Computed values

We ran r2SCAN on V5Pd [P4/mmm] ((001)-plane biaxial strain: +0.8%) and found that its lattice parameter a is 3.025 Å, its c-axis length is 8.956 Å, its density ρ is 7.316 g cm⁻³, its avg. NN distance r_NN is 2.571 Å, its d_min(V–first shell) is 2.532 Å and its longest V–neighbour distance in the first coordination sphere is 3.025 Å.